First-principles data

When the (100) facet of VIr3 (I4/mmm, no. 139) (thickness t = 7.6 Å) is calculated with DFT (PBEsol), the average nearest-neighbor distance is 2.531 Å, the distance between the top and bottom atomic planes of the slab is 5.532 Å and the min. internuclear distance is 2.509 Å.
When the (11-20) surface of AgHf2N3 (R-3m) (9.8 Å film) is calculated with DFT (PBEsol), the average nearest-neighbor distance is 2.042 Å, the distance between the top and bottom atomic planes of the slab is 8.344 Å and the min. internuclear distance is 1.972 Å.
We ran r2SCAN meta-GGA on the (110) facet of TiVGe4 (F222, no. 22) (thickness t = 6.4 Å) and found that its average nearest-neighbor distance is 2.505 Å, its distance between the top and bottom atomic planes of the slab is 6.102 Å and its min. internuclear distance is 2.480 Å.
When a sheet of SnGeSe4 (C2/m) (1 layer) is calculated with PBE+D3(BJ), the average nearest-neighbor distance is 2.609 Å, the distance between the outermost atomic planes is 3.147 Å, the unit-cell edge length a is 3.710 Å and the cell length b is 6.429 Å.
We ran DFT (PBE) on the (100) facet of 2H Cu3Al martensite (thickness t = 4.2 Å) and found that its average nearest-neighbor distance is 2.608 Å, its distance between the top and bottom atomic planes of the slab is 2.173 Å and its min. internuclear distance is 2.607 Å.
We ran DFT (PBEsol) on the (11-20) facet of caesium hexafluorobromate (R-3, no. 148) (thickness t = 11.9 Å) and found that its average nearest-neighbor distance is 2.037 Å, its distance between the top and bottom atomic planes of the slab is 10.89 Å and its min. internuclear distance is 1.861 Å.
When a free-standing 2D crystal of BiScInSbTe6 is calculated with DFT (PBE), the average nearest-neighbor distance is 2.940 Å, the distance between the outermost atomic planes is 7.317 Å, the unit-cell edge length a is 8.613 Å, the cell length b is 8.660 Å, the mean nearest-neighbour (NN) distance of indium for a coordination number of 6 is 3.095 Å and the mean nearest-neighbour (NN) distance of scandium for a coordination number of 6 is 2.967 Å.
We ran DFT-LDA on the (11-20) facet of YSc2AlN4 (R3m, no. 160) (thickness t = 4.7 Å) and found that its average nearest-neighbor distance is 1.985 Å, its distance between the top and bottom atomic planes of the slab is 3.911 Å and its min. internuclear distance is 1.777 Å.
When the (001) facet of NiCu2 (I4/mmm, no. 139) (thickness t = 15.8 Å) is calculated with DFT (PBEsol), the average nearest-neighbor distance is 2.469 Å, the distance between the top and bottom atomic planes of the slab is 14.01 Å and the min. internuclear distance is 2.451 Å.
We ran DFT-LDA on a (110) film of HfC (about 14 Å thick, with Ta for the outermost Hf) and found that its average nearest-neighbor distance is 2.227 Å, its distance between the outermost atomic planes is 12.87 Å and its d_NN between a substituted site and the rest of the film is 2.092 Å.
When the (11-20) surface of CdZnO2 (P3m1) (3.4 Å film) is calculated with DFT (PBE), the average nearest-neighbor distance is 1.946 Å, the distance between the top and bottom atomic planes of the slab is 1.759 Å and the min. internuclear distance is 1.890 Å.
When the (11-20) facet of HfZr3 (P-6m2, no. 187) (thickness t = 7.9 Å) is calculated with DFT (PBEsol), the average nearest-neighbor distance is 3.000 Å, the distance between the top and bottom atomic planes of the slab is 6.079 Å and the min. internuclear distance is 2.984 Å.